DFT results

compound, space group, functional, result
monoclinic Sn4Ge2S3Te3, Pm, PBEsol, energy of formation -0.28 eV per atom
trigonal V3S5Se, P3m1, r2SCAN+rVV10, net moment 0.32 μB per atom